YAl2Si2 (P-3m1) was studied in r²SCAN, where its mass per unit volume equals 3.30 g cm⁻³, its signed distance to the hull of all other phases (positive above) equals -12 meV atom⁻¹, its atomisation energy per atom equals 4.54 eV/atom and its DOS at the Fermi level equals 0.31 per eV per atom. a (10-13)-oriented W2InRbO8 surface (P-3m1) was studied in r²SCAN, where its γ_surf equals 0.37 J/m2. Ga2PbO4 (Ama2) (temperature: 300) was studied in HSE, where its lattice thermal conductivity (LTC) along the highest-LTC direction, HSE06-BTE, 300 K equals 1.11 W/m-K, its Tr(κL)/3 of the isotope-pure crystal at 300 K from the phonon Boltzmann equation with HSE06 equals 0.99 W/m-K, its relative contribution of four-phonon processes to the scattering of heat-carrying modes at 300 K, from the Boltzmann transport equation with HSE06 equals 33.9 %, its mean free path above which phonons carry half of the heat at 300 K (Boltzmann transport, HSE06) equals 1.3 nm, its lattice thermal conductivity κa at 300 K (Boltzmann transport, HSE06 hybrid functional) equals 1.00 W/m-K and its lattice contribution to the thermal conductivity along b at 300 K (Boltzmann transport, HSE06 hybrid functional) equals 1.11 W/m-K. TlSe-type thallium indium sulfide was studied in r²SCAN, where its formation energy equals -0.68 eV/atom. Within r²SCAN, the (10-11) surface of Mo3S3Br (R-3) is found to have a γ_surf of 0.34 J/m2. MoHfC2 (P63/mmc) (temperature: 300, grain: 20) was studied in Boltzmann equation in r²SCAN, where its average phonon broadening relative to mode frequency at 300 K from the BTE with the r2SCAN functional equals 0.21 % and its fractional contribution of intermode tunnelling to κph at T = 300 K from the phonon Boltzmann equation in r2SCAN equals 0.11 %. a (010)-oriented Hf3Sc surface (Cmcm) was studied in r²SCAN, where its work function equals 3.56 eV. V2TiO4 (Fd-3m) was studied in HSE (remark: without scattering by spins), where its lattice thermal conductivity κa at 300 K (Boltzmann transport, HSE06 hybrid functional) equals 29.17 W/m-K, its lattice contribution to the thermal conductivity along b at 300 K (Boltzmann transport, HSE06 hybrid functional) equals 29.17 W/m-K, its lattice thermal cond. κ_latt ∥ c (T = 300 K, HSE06, Boltzmann eq.) equals 29.17 W/m-K, its Tr(κL)/3 of the isotope-pure crystal at 300 K from the phonon Boltzmann equation with HSE06 equals 29.30 W/m-K and its lattice thermal conductivity (LTC) along the highest-LTC direction, HSE06-BTE, 300 K equals 29.17 W/m-K. LiInO2 (I41/amd) was studied in r²SCAN, where its volume equals 10.9 A^3/atom. Ti4GaN2 (Cmcm) was studied in r²SCAN, where its incompressibility equals 195 GPa. Within Eliashberg theory (on r²SCAN's linear response, with PBEsol's spin-orbit correction), Hf5ScSi4 (Amm2) (spin-orbit: if heavy) is found to have a Tc from the isotropic Eliashberg equations using r2SCAN with any SOC correction applied of 1.1 K, an anisotropic Eliashberg Tc (r2SCAN, with any spin-orbit correction) of 1.4 K, a λep (r2SCAN, with any SOC correction) of 0.48, a logarithmic average phonon frequency ω_log in r2SCAN, including any spin-orbit correction of 18.1 meV, a linear specific heat coefficient γel (r2SCAN, incl. any SOC correction) of 27.38 mJ/(mol K²) and a r2SCAN London penetration depth λL in the clean limit, including any SOC correction of 76 nm. Within HSE, Zr2SrBaO6 (Cmmm) is found to have a calculated band-gap energy of 4.69 eV. Within r²SCAN, Ti2SrRaO6 (I4mm) is found to have a mass per unit volume of 6.51 g cm⁻³, a signed distance to the hull of all other phases (positive above) of 28 meV atom⁻¹ and an atomisation energy per atom of 6.31 eV/atom. Within a photodiode's simulation (drift-diffusion, with HSE06's gap and AMSET on r²SCAN's bands), RbCeCuSe3 (Cmcm) is found to have a photodiode 3 dB bandwidth of 0.64 GHz, a bandwidth × quantum efficiency of 0.6333 GHz and a J_sat of 38.6 A/cm². a (11-2)-oriented Ca4SiN4 surface (P21/c) was studied in r²SCAN, where its γ_surf equals 1.06 J/m2. CdAsP (C2) (temperature: 300, mass of: P, mass: 121.8) was studied in Boltzmann equation in r²SCAN+rVV10, with P's mass set to 121.8, where its off-diagonal share of the phonon thermal conductivity at 300 K from r2SCAN Boltzmann transport with one atomic species assigned a different mass equals 2.00 %, its four-phonon scattering fraction for heat-carrying modes at 300 K from the Boltzmann transport equation with r2SCAN and an altered atomic mass for one element equals 9.0 %, its κ-weighted median phonon MFP at 300 K with mass substitution on one element (Boltzmann transport, r2SCAN meta-GGA) equals 60.8 nm, its κL along a at 300 K (BTE, r2SCAN, one element's mass modified) equals 5.77 W/m-K, its phonon thermal conductivity along the b axis at T = 300 K from r²SCAN Boltzmann transport calculations with the mass of one atomic species modified equals 3.04 W/m-K and its phonon thermal conductivity in the c direction at 300 K from the BTE with r2SCAN force constants and one element assigned a different mass equals 3.72 W/m-K. MgY2BaO5 (Pnma) (carriers: electrons) was studied in HSE, where its smallest principal electron effective mass (HSE06) equals 0.77 mₑ, its HSE06 electron effective mass along the heaviest direction equals 4.84 mₑ, its assured electron DOS mass mde calculated with the HSE06 hybrid functional equals 1.96 mₑ, its n-type Fermi surface complexity factor Nv*K* from HSE06 equals 2.1, its assured electron complexity factor (HSE06) equals 2.1 and its HSE06 minimum direct CB1–CB2 splitting near the CBM equals 0.00 eV. HgAgAsO4 (Fdd2) was studied in r²SCAN+rVV10, where its mass per unit volume equals 7.75 g cm⁻³, its signed distance to the hull of all other phases (positive above) equals 0 meV atom⁻¹, its atomisation energy per atom equals 3.53 eV/atom and its DOS at the Fermi level equals 0.02 per eV per atom. Within r²SCAN, Sc2TiN3 (I4/mmm) is found to have a lowest principal value of ρe-ph at 300 K from r2SCAN with any correction for spin-orbit interaction of 14.79 micro-ohm cm. InSiSb (Imm2) was studied in r²SCAN+rVV10, where its mass per unit volume equals 5.05 g cm⁻³, its signed distance to the hull of all other phases (positive above) equals 155 meV atom⁻¹, its atomisation energy per atom equals 3.40 eV/atom and its DOS at the Fermi level equals 0.01 per eV per atom. AlCdSbSe (I212121) was studied in r²SCAN, where its formation energy equals -0.51 eV/atom. Within r²SCAN, AlFe4Ge (P3m1) is found to have a magnetic moment per atom of 1.57 μB per atom. Within r²SCAN, without spin-orbit coupling, over all directions, ReP3 (Pnma) is found to have an effective mass of electrons of 0.58 mₑ. Within r²SCAN+U, iron(II) diphosphate (P21/c) is found to have a shear modulus μ of 53 GPa and a tensile modulus of 136 GPa. Within r²SCAN, a (111)-oriented α-calcium difluoride surface is found to have an ionization energy of 8.50 eV. As measured, CaF2 (Fm-3m) has an ionisation energy of 11.96 eV (printed as work function, counted from valence band top). The (10-12) surface of ThNbSi3 (P63/mmc) was studied in r²SCAN, where its γ_surf equals 1.57 J/m2. GaCo5Y5 (Cmcm) was studied in r²SCAN+rVV10, where its formation energy equals -0.19 eV/atom. Nb2ZrC3 (Immm) was studied in revTPSS, where its magnetic moment per atom equals 0.00 μB per atom. Within HSE, Zn4Se3S (P-43m) is found to have a magnetic moment per atom of 0.00 μB per atom. Ni3Si (Pm-3m) was studied in r²SCAN+rVV10, where its mass per unit volume equals 8.22 g cm⁻³, its signed distance to the hull of all other phases (positive above) equals -24 meV atom⁻¹, its atomisation energy per atom equals 5.34 eV/atom and its DOS at the Fermi level equals 0.51 per eV per atom. In experiments on it, the density is 7.87 g/cm³. Within r²SCAN, a (100)-oriented Co2ZnS4 surface (Fd-3m) (spin-restricted) is found to have a γ_surf of 0.96 J/m2. a (10-1)-oriented SnLa3Te2 surface (C2/c) was studied in r²SCAN+rVV10, where its γ_surf equals 0.66 J/m2.